Relaxed structures from a DFT study of Ni on Si's site at the Si core of the Lomer edge dislocation in SiC (F-43m)

They can include metastable forms and reference structures, such as a clean host or a free molecule. Learned potentials proposed many of the starting structures, and made any amorphous part.

The defect in the dipole's cell (C280NiSi279, charge +1, net moment 1 μB), relaxed in r2SCAN:
560
Lattice="15.3561 -15.482 -1.5404 15.3562 15.482 1.5401 0 0 12.3218" pbc="T T T"
Si 15.297 -13.827 0
C 13.908 -12.653 0
C 16.959 -12.731 0
Si 18.833 -9.452 0
Si 15.745 -9.4 -0.001
Si 12.735 -9.317 0
Si 9.728 -9.205 0
C 20.437 -8.367 -0.004
C 14.276 -8.265 0
C 17.318 -8.316 -0.004
C 8.188 -8.189 0
C 11.269 -8.203 0
Si 6.648 -5.158 0
Si 9.726 -5.156 0
Si 12.736 -5.068 -0.001
Si 15.736 -4.992 -0.001
Si 18.825 -4.954 -0.001
Si 21.967 -4.884 0
Si 25.118 -4.883 0
C 8.185 -4.168 0
C 5.174 -4.056 0.001
C 11.196 -4.051 -0.001
C 14.168 -3.907 0
C 17.22 -3.865 0
C 20.342 -3.796 0
C 26.741 -3.796 0
C 23.541 -3.698 0
Si 7.036 -1.021 -0.035
Si 9.348 -1.014 -0.01
Si 4.107 -0.714 0.005
Si 12.219 -0.676 0
Si 1.087 -0.6 0.003
Si 15.265 -0.586 0
Si 18.364 -0.518 0
Si 28.712 -0.522 0
Si 21.553 -0.366 0
Si 25.528 -0.367 0
C 15.057 -14.91 1.54
Si 14.067 -11.565 1.54
Si 17.115 -11.636 1.54
C 18.757 -10.567 1.54
C 15.661 -10.492 1.54
C 12.674 -10.372 1.541
Si 8.188 -7.179 1.54
Si 11.271 -7.182 1.541
Si 14.286 -7.195 1.54
Si 17.328 -7.199 1.539
Si 20.438 -7.21 1.539
Si 23.544 -7.211 1.541
C 6.641 -6.169 1.541
C 9.733 -6.168 1.541
C 12.777 -6.114 1.54
C 15.791 -6.087 1.539
C 18.87 -6.083 1.539
C 21.989 -6.043 1.539
Si 8.187 -3.156 1.529
Si 5.242 -3.011 1.535
Si 11.125 -3.006 1.536
Si 14.048 -2.823 1.54
Si 17.103 -2.763 1.54
Si 20.259 -2.67 1.54
Si 26.821 -2.671 1.541
Si 23.54 -2.541 1.54
C 6.761 -2.021 1.53
C 9.601 -2.029 1.531
C 3.902 -1.774 1.55
C 12.453 -1.756 1.54
C 15.472 -1.673 1.54
C 18.565 -1.615 1.54
C 28.515 -1.617 1.541
C 21.773 -1.484 1.54
C 25.309 -1.484 1.54
Si 10.169 1.434 1.538
Si 6.234 1.459 1.532
Si 3.023 1.582 1.539
Si 13.346 1.596 1.54
Si 16.429 1.661 1.54
Si 19.444 1.758 1.54
Si 27.64 1.756 1.54
Si 22.255 2.086 1.54
Si 24.83 2.085 1.54
C 8.191 2.406 1.53
C 4.771 2.65 1.545
C 11.611 2.659 1.54
C 14.775 2.759 1.54
C 17.822 2.831 1.54
C 20.703 3.05 1.54
C 26.383 3.05 1.54
C 23.543 3.323 1.54
Si 6.631 5.937 1.539
Si 12.915 6.044 1.543
Si 15.991 6.088 1.541
Si 18.998 6.165 1.54
Si 22.004 6.277 1.54
C 8.193 7.104 1.54
C 11.31 7.135 1.545
C 14.424 7.18 1.542
C 17.459 7.221 1.541
C 20.464 7.28 1.541
Si 18.991 10.409 1.541
Si 12.905 10.53 1.541
Si 15.99 10.487 1.542
C 14.507 11.616 1.541
C 17.555 11.568 1.543
Si 9.771 5.959 1.55
Si 15.304 -13.824 3.08
C 13.911 -12.653 3.08
C 16.963 -12.728 3.08
Si 15.743 -9.398 3.08
Si 18.825 -9.445 3.08
Si 12.734 -9.317 3.081
Si 9.727 -9.204 3.081
C 20.432 -8.361 3.08
C 14.274 -8.264 3.08
C 17.313 -8.31 3.08
C 8.188 -8.189 3.081
C 11.267 -8.201 3.081
Si 6.65 -5.153 3.078
Si 9.724 -5.149 3.077
Si 12.735 -5.067 3.079
Si 15.736 -4.993 3.08
Si 18.824 -4.955 3.08
Si 21.966 -4.884 3.08
Si 25.118 -4.883 3.08
C 8.183 -4.156 3.075
C 5.179 -4.048 3.079
C 11.196 -4.048 3.078
C 14.168 -3.908 3.08
C 17.22 -3.866 3.08
C 20.341 -3.797 3.08
C 26.743 -3.795 3.081
C 23.541 -3.698 3.08
Si 7.042 -1.026 3.078
Si 9.343 -1.029 3.079
Si 4.162 -0.683 3.079
Si 12.211 -0.677 3.08
Si 1.11 -0.591 3.081
Si 15.261 -0.585 3.08
Si 18.362 -0.518 3.08
Si 28.721 -0.52 3.08
Si 21.552 -0.366 3.08
Si 25.53 -0.367 3.08
C 5.89 0.38 3.073
C 10.489 0.381 3.08
C 2.789 0.51 3.081
C 13.587 0.515 3.08
C 16.672 0.575 3.08
C 19.766 0.671 3.08
C 27.32 0.671 3.08
C 22.725 1.068 3.08
C 24.36 1.068 3.08
Si 8.19 3.578 3.081
Si 4.903 3.763 3.086
Si 11.478 3.763 3.081
Si 14.617 3.851 3.081
Si 17.663 3.919 3.08
Si 20.612 4.101 3.08
Si 26.475 4.101 3.08
Si 23.544 4.288 3.08
C 6.596 4.776 3.079
C 9.783 4.78 3.08
C 12.978 4.923 3.081
C 16.073 4.995 3.081
C 19.058 5.111 3.081
C 22.015 5.273 3.081
C 25.073 5.273 3.081
Si 11.299 8.28 3.084
Si 14.407 8.289 3.082
Si 17.445 8.287 3.081
Si 20.46 8.299 3.081
C 9.742 9.442 3.081
C 12.864 9.406 3.083
C 15.942 9.398 3.082
C 18.955 9.367 3.082
Si 17.668 12.646 3.085
Si 14.619 12.716 3.082
C 16.247 13.801 3.083
C 15.057 -14.91 4.62
Si 14.067 -11.565 4.62
Si 17.115 -11.636 4.62
C 18.757 -10.567 4.621
C 15.661 -10.492 4.621
C 12.674 -10.372 4.62
Si 8.188 -7.176 4.62
Si 11.269 -7.179 4.62
Si 14.285 -7.195 4.621
Si 17.327 -7.198 4.622
Si 20.437 -7.21 4.621
Si 23.544 -7.211 4.62
C 6.643 -6.165 4.62
C 9.73 -6.161 4.62
C 12.776 -6.112 4.621
C 15.79 -6.087 4.622
C 18.87 -6.083 4.622
C 21.989 -6.043 4.621
Si 8.188 -3.16 4.62
Si 5.25 -3.009 4.62
Si 11.127 -3.01 4.62
Si 14.048 -2.823 4.62
Si 17.103 -2.763 4.621
Si 20.259 -2.67 4.62
Si 26.824 -2.67 4.62
Si 23.541 -2.541 4.62
C 6.768 -2.033 4.62
C 9.605 -2.038 4.62
C 3.924 -1.758 4.621
C 12.452 -1.757 4.62
C 15.471 -1.673 4.62
C 18.564 -1.615 4.62
C 28.521 -1.616 4.62
C 21.773 -1.483 4.62
C 25.311 -1.484 4.62
Si 6.236 1.45 4.62
Si 10.156 1.436 4.62
Si 3.038 1.594 4.621
Si 13.339 1.598 4.62
Si 16.426 1.661 4.62
Si 19.443 1.758 4.62
Si 27.643 1.757 4.62
Si 22.255 2.085 4.62
Si 24.831 2.085 4.62
C 8.185 2.408 4.62
C 4.775 2.654 4.621
C 11.604 2.657 4.62
C 14.77 2.758 4.62
C 17.82 2.831 4.62
C 20.703 3.049 4.62
C 26.384 3.049 4.62
C 23.544 3.323 4.62
Si 6.623 5.944 4.621
Si 9.756 5.943 4.621
Si 12.908 6.04 4.621
Si 15.988 6.086 4.621
Si 18.997 6.165 4.621
Si 22.004 6.277 4.621
C 8.188 7.104 4.621
C 11.301 7.126 4.621
C 14.42 7.177 4.621
C 17.458 7.22 4.621
C 20.464 7.28 4.621
Si 18.995 10.413 4.62
Si 12.906 10.532 4.621
Si 15.993 10.489 4.622
C 14.51 11.618 4.622
C 17.559 11.57 4.624
Si 15.297 -13.827 6.161
C 13.909 -12.653 6.161
C 16.959 -12.731 6.161
Si 18.833 -9.452 6.16
Si 15.744 -9.4 6.161
Si 12.734 -9.317 6.16
Si 9.728 -9.204 6.16
C 20.437 -8.367 6.165
C 14.276 -8.264 6.161
C 17.318 -8.316 6.165
C 8.188 -8.189 6.16
C 11.268 -8.201 6.16
Si 6.65 -5.153 6.162
Si 9.724 -5.149 6.164
Si 12.735 -5.067 6.162
Si 15.736 -4.992 6.161
Si 18.824 -4.954 6.161
Si 21.967 -4.884 6.161
Si 25.119 -4.883 6.16
C 8.183 -4.156 6.166
C 5.179 -4.048 6.162
C 11.195 -4.048 6.163
C 14.168 -3.907 6.161
C 17.22 -3.865 6.161
C 20.342 -3.796 6.161
C 26.743 -3.795 6.16
C 23.542 -3.698 6.161
Si 7.042 -1.026 6.163
Si 9.343 -1.029 6.162
Si 4.162 -0.683 6.162
Si 12.211 -0.677 6.16
Si 1.11 -0.591 6.161
Si 15.261 -0.585 6.161
Si 18.362 -0.518 6.161
Si 28.721 -0.521 6.161
Si 21.552 -0.366 6.161
Si 25.53 -0.367 6.161
C 5.89 0.38 6.168
C 10.489 0.381 6.161
C 2.789 0.51 6.16
C 13.587 0.515 6.16
C 16.672 0.575 6.161
C 19.766 0.671 6.161
C 27.32 0.671 6.16
C 22.725 1.068 6.161
C 24.36 1.068 6.161
Si 8.19 3.578 6.16
Si 4.903 3.763 6.155
Si 11.478 3.763 6.16
Si 14.617 3.851 6.16
Si 17.664 3.919 6.161
Si 20.612 4.101 6.161
Si 26.475 4.101 6.161
Si 23.544 4.288 6.161
C 6.597 4.776 6.162
C 9.783 4.78 6.161
C 12.978 4.922 6.16
C 16.073 4.995 6.161
C 19.058 5.111 6.161
C 22.015 5.272 6.161
C 25.073 5.272 6.161
Si 11.299 8.28 6.158
Si 14.407 8.288 6.159
Si 17.447 8.289 6.16
Si 20.462 8.3 6.16
C 9.742 9.442 6.16
C 12.864 9.406 6.159
C 15.942 9.398 6.16
C 18.957 9.37 6.16
Si 14.626 12.718 6.161
Si 17.681 12.656 6.161
C 16.259 13.807 6.161
C 15.04 -14.915 7.7
Si 14.065 -11.566 7.701
Si 17.11 -11.646 7.703
C 18.766 -10.586 7.712
C 15.662 -10.493 7.701
C 12.674 -10.372 7.7
Si 8.188 -7.179 7.7
Si 11.271 -7.182 7.7
Si 14.287 -7.195 7.701
Si 17.328 -7.198 7.702
Si 20.439 -7.211 7.702
Si 23.547 -7.211 7.701
C 6.642 -6.169 7.7
C 9.733 -6.168 7.7
C 12.778 -6.115 7.701
C 15.791 -6.087 7.701
C 18.871 -6.083 7.702
C 21.99 -6.044 7.701
Si 8.187 -3.156 7.712
Si 5.242 -3.011 7.706
Si 11.125 -3.006 7.705
Si 14.048 -2.823 7.701
Si 17.103 -2.762 7.701
Si 20.26 -2.67 7.701
Si 26.822 -2.671 7.7
Si 23.541 -2.541 7.701
C 6.761 -2.021 7.711
C 9.601 -2.029 7.71
C 3.902 -1.775 7.691
C 12.452 -1.756 7.701
C 15.472 -1.673 7.701
C 18.565 -1.615 7.701
C 28.515 -1.617 7.7
C 21.773 -1.484 7.701
C 25.309 -1.484 7.701
Si 10.169 1.434 7.703
Si 6.234 1.458 7.709
Si 3.023 1.582 7.702
Si 13.346 1.596 7.701
Si 16.429 1.66 7.701
Si 19.444 1.757 7.701
Si 27.64 1.756 7.701
Si 22.255 2.085 7.701
Si 24.83 2.085 7.701
C 8.191 2.406 7.711
C 4.771 2.65 7.697
C 11.611 2.659 7.701
C 14.775 2.759 7.701
C 17.822 2.831 7.701
C 20.703 3.05 7.701
C 26.383 3.049 7.701
C 23.543 3.323 7.701
Si 6.631 5.937 7.702
Si 9.771 5.959 7.691
Si 12.915 6.044 7.698
Si 15.992 6.087 7.7
Si 18.999 6.165 7.7
Si 22.005 6.277 7.7
C 8.193 7.104 7.701
C 11.31 7.134 7.696
C 14.424 7.18 7.699
C 17.46 7.221 7.7
C 20.465 7.28 7.7
Si 18.995 10.413 7.701
Si 12.906 10.531 7.699
Si 15.993 10.488 7.699
C 14.51 11.617 7.699
C 17.559 11.57 7.697
Si 15.279 -13.832 9.241
C 13.898 -12.653 9.241
C 16.928 -12.738 9.241
Si 18.834 -9.451 9.241
Si 15.746 -9.4 9.241
Si 12.735 -9.317 9.241
Si 9.728 -9.205 9.241
C 20.439 -8.367 9.241
C 14.277 -8.265 9.241
C 17.318 -8.315 9.241
C 8.188 -8.189 9.241
C 11.269 -8.203 9.241
Si 6.648 -5.158 9.241
Si 9.726 -5.156 9.241
Si 12.736 -5.068 9.241
Si 15.736 -4.992 9.241
Si 18.825 -4.953 9.241
Si 21.967 -4.884 9.241
Si 25.118 -4.883 9.241
C 8.185 -4.168 9.242
C 5.174 -4.056 9.24
C 11.196 -4.051 9.242
C 14.168 -3.907 9.241
C 17.22 -3.865 9.241
C 20.342 -3.796 9.241
C 26.742 -3.796 9.241
C 23.542 -3.698 9.241
Si 4.107 -0.714 9.236
Si 12.218 -0.676 9.241
Si 1.087 -0.6 9.238
Si 15.265 -0.586 9.241
Si 18.364 -0.518 9.241
Si 28.712 -0.523 9.24
Si 21.553 -0.366 9.241
Si 25.528 -0.368 9.241
C 5.776 0.322 9.216
C 10.508 0.386 9.246
C 2.746 0.491 9.236
C 13.597 0.514 9.242
C 16.677 0.574 9.241
C 19.768 0.671 9.241
C 27.313 0.67 9.241
C 22.724 1.068 9.241
C 24.358 1.068 9.241
Si 8.258 3.601 9.224
Si 4.925 3.74 9.226
Si 11.507 3.77 9.239
Si 14.629 3.852 9.241
Si 17.668 3.919 9.241
Si 20.613 4.102 9.241
Si 26.475 4.101 9.241
Si 23.544 4.288 9.241
C 9.823 4.81 9.229
C 12.995 4.93 9.238
C 16.08 4.997 9.24
C 19.061 5.112 9.241
C 22.016 5.273 9.241
C 25.073 5.273 9.241
Si 11.301 8.28 9.239
Si 14.409 8.289 9.24
Si 17.446 8.288 9.24
Si 20.461 8.299 9.24
C 9.743 9.442 9.241
C 12.865 9.406 9.24
C 15.943 9.398 9.239
C 18.955 9.367 9.24
Si 17.668 12.646 9.236
Si 14.619 12.715 9.239
C 16.247 13.801 9.238
Si 7.036 -1.021 9.276
Si 9.348 -1.014 9.251
C 6.618 4.756 9.252
C 15.04 -14.915 10.782
Si 14.065 -11.566 10.781
Si 17.11 -11.646 10.779
C 18.766 -10.586 10.77
C 15.662 -10.493 10.781
C 12.674 -10.372 10.782
Si 8.188 -7.179 10.782
Si 11.272 -7.183 10.781
Si 14.287 -7.196 10.781
Si 17.328 -7.198 10.78
Si 20.439 -7.211 10.78
Si 23.547 -7.211 10.782
C 6.641 -6.169 10.782
C 9.733 -6.169 10.781
C 12.778 -6.115 10.781
C 15.791 -6.087 10.781
C 18.871 -6.083 10.781
C 21.99 -6.043 10.781
Si 8.188 -3.172 10.781
Si 5.235 -3.022 10.782
Si 11.126 -3.009 10.781
Si 14.049 -2.823 10.781
Si 17.104 -2.762 10.781
Si 20.26 -2.67 10.781
Si 26.82 -2.672 10.781
Si 23.54 -2.541 10.781
C 6.76 -2.054 10.781
C 9.599 -2.036 10.781
C 3.898 -1.78 10.782
C 12.453 -1.757 10.781
C 15.473 -1.673 10.781
C 18.566 -1.615 10.781
C 28.513 -1.618 10.781
C 21.773 -1.483 10.781
C 25.307 -1.484 10.781
Ni 6.038 1.345 10.781
Si 10.248 1.471 10.781
Si 2.969 1.552 10.782
Si 13.372 1.602 10.781
Si 16.438 1.661 10.781
Si 19.447 1.758 10.781
Si 27.634 1.755 10.781
Si 22.255 2.086 10.781
Si 24.829 2.085 10.781
C 4.658 2.584 10.782
C 8.604 2.575 10.781
C 11.684 2.67 10.781
C 14.796 2.76 10.781
C 17.83 2.831 10.781
C 20.705 3.05 10.781
C 26.38 3.05 10.781
C 23.543 3.323 10.781
Si 6.635 5.937 10.781
Si 9.775 5.958 10.781
Si 12.919 6.044 10.781
Si 15.993 6.088 10.781
Si 18.999 6.165 10.781
Si 22.005 6.277 10.781
C 8.195 7.103 10.781
C 11.312 7.134 10.781
C 14.426 7.181 10.781
C 17.461 7.222 10.781
C 20.464 7.28 10.781
Si 18.991 10.409 10.78
Si 12.905 10.53 10.781
Si 15.991 10.487 10.78
C 14.507 11.616 10.781
C 17.556 11.568 10.779
C 5.776 0.323 12.347
C 10.508 0.386 12.317
C 2.746 0.491 12.327
C 13.597 0.514 12.321
C 16.677 0.574 12.322
C 19.768 0.671 12.322
C 27.313 0.67 12.322
C 22.724 1.068 12.322
C 24.358 1.068 12.322
Si 8.258 3.601 12.339
Si 4.925 3.74 12.337
Si 11.507 3.77 12.324
Si 14.629 3.853 12.322
Si 17.668 3.919 12.322
Si 20.613 4.102 12.322
Si 26.475 4.101 12.322
Si 23.544 4.288 12.322
C 6.619 4.756 12.311
C 9.823 4.81 12.334
C 12.995 4.931 12.324
C 16.08 4.997 12.322
C 19.06 5.112 12.322
C 22.016 5.273 12.322
C 25.073 5.273 12.322
Si 11.301 8.28 12.324
Si 14.408 8.289 12.323
Si 17.445 8.287 12.322
Si 20.46 8.298 12.322
C 9.743 9.442 12.322
C 12.864 9.406 12.322
C 15.942 9.398 12.322
C 18.954 9.367 12.322
Si 17.664 12.643 12.322
Si 14.616 12.714 12.322
C 16.243 13.799 12.322
